Computed values

We ran r2SCAN (on a learned potential's structures, which DFT didn't relax again where its forces were small, with any size correction from that potential's own relaxations) on Ba3Ta4O12 (Im-3m) (remark: here with no correction for the supercell's size) and found that its lowest energy barrier for long-range migration of interstitial H is 1.149 eV.